{"formula": "Fe3As2", "sg": "P-3m1", "case": "on the lattice of Ru3As2", "xc": "HSE06", "N(E) within ~0.2 eV of EF [states/eV per atom]": 0.511, "spin polarization ratio near the Fermi energy [%]": -40.28, "largest local spin magnetic moment μ_spin [Bohr magnetons]": 3.325}
{"formula": "chalcopyrite cadmium germanium phosphide", "xc": "LDA", "remark": "doubtful: it includes the strain energy of another functional's geometry", "formation energy [eV per atom]": -0.09, "observed": "formation enthalpy -97.2 kJ/mol"}
{"formula": "RbLiBr2", "sg": "Immm", "xc": "r2SCAN", "longest Br bond length in the first coordination shell [Å]": 2.572}
{"formula": "La2YC3O9F3", "sg": "Amm2", "xc": "PBEsol", "volume [Å³/atom]": 11.7}
{"formula": "LaCuPdIn", "sg": "R3m", "xc": "PBEsol", "single-crystal elastic constant C13 [GPa]": 51.02, "single-crystal elastic constant C33 [GPa]": 76.68, "single-crystal elastic constant C44 [GPa]": 30.63, "Drude plasma energy ħω_p averaged over directions [eV]": 4.866, "bare in-plane plasma frequency ωp,ab [eV]": 5.552, "unscreened plasma frequency along c [eV]": 3.065}
{"formula": "RbAuH2I4", "sg": "I222", "xc": "optB88-vdW", "theoretical energy band gap [eV]": 2.04}
{"formula": "AlB2-type zirconium diboride", "case": "-0.8% strain applied along the [1-100] axis", "xc": "r2SCAN", "a-axis length [Å]": 3.148, "c-axis length [Å]": 3.560, "density [g/cm³]": 6.108, "average nearest-neighbor distance ⟨dNN⟩ [Å]": 2.055, "distance from zirconium to the closest atom in its first coordination shell [Å]": 2.542, "longest Zr bond length in the first coordination shell [Å]": 2.549, "observed": "unstrained ZrB2 (P6/mmm): a = 3.167, c = 3.529 Å, density 6.085 g/cm³ (theoretical density)"}
{"formula": "HfTaV2Ge2", "sg": "P4mm", "xc": "SG4", "formation energy [eV per atom]": -0.60}
{"formula": "Zn6TiO8", "sg": "Fm-3m", "case": "-0.75% uniaxial strain along [111]", "xc": "HISS", "theoretical min. direct gap [eV]": 4.354}
{"formula": "Ti6PtAs2", "sg": "P-62m", "xc": "PET-OMat-S (machine-learned potential)", "bulk modulus B0 [GPa]": 137}
{"formula": "In2Al2N3As", "sg": "Pm", "xc": "LAK", "N(E) within ~0.4 eV of EF [states/eV per atom]": 0.076}
{"formula": "Sn2CuIn", "sg": "P4/mmm", "xc": "r2SCAN", "density [g/cm³]": 7.583, "average nearest-neighbor distance ⟨dNN⟩ [Å]": 3.165, "a-axis length [Å]": 4.476, "c-axis length [Å]": 4.545, "mean distance between the tin site and the 12 closest atoms [Å]": 3.181}
{"formula": "Sr2LuAsO6", "sg": "C2/m", "xc": "PBEsol", "remark": "doubtful", "directionally averaged hole effective mass (harmonic mean) [m_e]": 2.187}
{"formula": "hexagonal Sb2Te", "sg": "P-3m1", "case": "ε_biax = +1.5% in the (10-10) plane, all other strains zero", "xc": "r2SCAN+D3(BJ)", "frequency of the lowest Γ-point optical mode (negative values denote imaginary frequencies) [cm^-1]": 19.66}
{"formula": "NaAgCdSiTe4", "sg": "I-4", "xc": "PBEsol", "remark": "without LO-TO splitting", "highest-frequency Γ mode without LO–TO splitting [cm^-1]": 346}
{"formula": "Li6NCl3", "sg": "P-3m1", "xc": "PBEsol", "formation energy [eV per atom]": -1.31}